DFT results

| Crystal | Functional | Remark | Result |
|---|---|---|---|
| CNH₂_ad → CNH_ad + H_ad on δ-Ni₂Si (100) (Ni-terminated, axes b < a < c) | optB88-vdW//rev-vdW-DF2 | not checked against measurements | reaction energy for separately adsorbed reactants and products -0.23 eV |
| removal of one hydrogen atom from an isolated FeH₂ molecule to leave FeH | B2GP-PLYP-D3(BJ)//ωB97X-D3(BJ) | not checked against measurements; spin-contaminated | bond cleavage energy at 0 K 3.07 eV |